Simulation summary

AgZnAsS3 (space group Cc, No. 9) by DFT (r2SCAN) → Vzz(Ag) 6.73 ×10²¹ V/m², Ag quadrupolar asymmetry parameter ηQ 0.84, Vzz(Zn) -2.19 ×10²¹ V/m², Zn quadrupolar asymmetry parameter ηQ 0.83, magnitude of the Zn quadrupole coupling constant 6.47 MHz, frequency of the uppermost Zn NQR line 1.76 MHz
In2Se (indium(I) selenide) (space group I4_1/amd, No. 141) by r²SCAN+rVV10 → Vzz(In) -12.9 ×10²¹ V/m², In quadrupolar asymmetry parameter ηQ 0.16, magnitude of the In quadrupole coupling constant 242 MHz, frequency of the uppermost In NQR line 40.2 MHz, Vzz(Se) 6.92 ×10²¹ V/m², Se quadrupolar asymmetry parameter ηQ 0.00
C18H28Br2 (space group P-1) by r²SCAN+rVV10 → Vzz(Br) 72.8 ×10²¹ V/m², Br quadrupolar asymmetry parameter ηQ 0.11, magnitude of the Br quadrupole coupling constant 543 MHz, frequency of the uppermost Br NQR line 272 MHz
AsSO5 (space group P-1, No. 2) by DFT (r2SCAN) → Vzz(S) -2.33 ×10²¹ V/m², S quadrupolar asymmetry parameter ηQ 0.28, magnitude of the S quadrupole coupling constant 3.92 MHz, frequency of the uppermost S NQR line 1.98 MHz
NbPt3Zn2 (space group P4/mmm, No. 123) by DFT (r2SCAN) → Vzz(Zn) -1.14 ×10²¹ V/m², Zn quadrupolar asymmetry parameter ηQ 0.00, magnitude of the Zn quadrupole coupling constant 3.35 MHz, frequency of the uppermost Zn NQR line 1.00 MHz
FrSr2Ta3O10 (space group P4/mmm, No. 123) by DFT (r2SCAN) → Vzz(Fr) 3.82 ×10²¹ V/m², Fr quadrupolar asymmetry parameter ηQ 0.00, Vzz(Sr) 1.83 ×10²¹ V/m², Sr quadrupolar asymmetry parameter ηQ 0.00, magnitude of the Sr quadrupole coupling constant 13.5 MHz, frequency of the uppermost Sr NQR line 2.25 MHz
Ti4TaIn3 (space group I4/mmm, No. 139) by DFT (r2SCAN) → Vzz(Ti) -3.12 ×10²¹ V/m², Ti quadrupolar asymmetry parameter ηQ 0.34, magnitude of the Ti quadrupole coupling constant 18.6 MHz, frequency of the uppermost Ti NQR line 3.94 MHz, Vzz(Ta) 5.46 ×10²¹ V/m², Ta quadrupolar asymmetry parameter ηQ 0.00
Zr3CoAu (space group C2/m, No. 12) by DFT (r2SCAN) → Vzz(Co) 7.53 ×10²¹ V/m², Co quadrupolar asymmetry parameter ηQ 0.41, magnitude of the Co quadrupole coupling constant 76.5 MHz, frequency of the uppermost Co NQR line 16.1 MHz
TlZnScCl6 (space group P-31c, No. 163) by r²SCAN+rVV10 → Vzz(Sc) 0.096 ×10²¹ V/m², Sc quadrupolar asymmetry parameter ηQ 0.00, magnitude of the Sc quadrupole coupling constant 0.512 MHz, frequency of the uppermost Sc NQR line 0.110 MHz, Vzz(Cl) -6.66 ×10²¹ V/m², Cl quadrupolar asymmetry parameter ηQ 0.37
NaAgTiBr6 (space group P312, No. 149) by r²SCAN+rVV10 → Vzz(Ti) -0.31 ×10²¹ V/m², Ti quadrupolar asymmetry parameter ηQ 0.00, magnitude of the Ti quadrupole coupling constant 1.87 MHz, frequency of the uppermost Ti NQR line 0.400 MHz, Vzz(Br) 17.7 ×10²¹ V/m², Br quadrupolar asymmetry parameter ηQ 0.72
AmZnPO (space group R-3m) by DFT (r2SCAN) → Vzz(Zn) 3.41 ×10²¹ V/m², Zn quadrupolar asymmetry parameter ηQ 0.00, magnitude of the Zn quadrupole coupling constant 10.0 MHz, frequency of the uppermost Zn NQR line 3.01 MHz, Vzz(P) 0.98 ×10²¹ V/m², P quadrupolar asymmetry parameter ηQ 0.00
La6RuIr2Cl3 (space group C2/m, No. 12) by r²SCAN+rVV10 → Vzz(Ru) -7.53 ×10²¹ V/m², Ru quadrupolar asymmetry parameter ηQ 0.08, magnitude of the Ru quadrupole coupling constant 83.7 MHz, frequency of the uppermost Ru NQR line 25.1 MHz
RbTh2Se6 (space group Immm, No. 71) by r²SCAN+rVV10 → Vzz(Rb) -2.13 ×10²¹ V/m², Rb quadrupolar asymmetry parameter ηQ 0.61, magnitude of the Rb quadrupole coupling constant 6.87 MHz, frequency of the uppermost Rb NQR line 3.64 MHz, Vzz(Th) 12.2 ×10²¹ V/m², Th quadrupolar asymmetry parameter ηQ 0.20
Ba2(HF)3(AsF6)(BF4)2F (space group P6_3/mmc, No. 194) by DFT (r2SCAN) → Vzz(H) 2.03 ×10²¹ V/m², H quadrupolar asymmetry parameter ηQ 0.01, magnitude of the H quadrupole coupling constant 0.141 MHz, frequency of the uppermost H NQR line 0.106 MHz
LaFeGa2 (space group Cmcm, No. 63) by DFT (r2SCAN) → Vzz(Ga) 6.89 ×10²¹ V/m², Ga quadrupolar asymmetry parameter ηQ 0.14, magnitude of the Ga quadrupole coupling constant 28.5 MHz, frequency of the uppermost Ga NQR line 14.3 MHz
LaCu3Si (space group I4mm, No. 107) by DFT (r2SCAN) → Vzz(La) 2.51 ×10²¹ V/m², La quadrupolar asymmetry parameter ηQ 0.14, magnitude of the La quadrupole coupling constant 12.5 MHz, frequency of the uppermost La NQR line 2.67 MHz, Vzz(Si) 1.46 ×10²¹ V/m², Si quadrupolar asymmetry parameter ηQ 0.01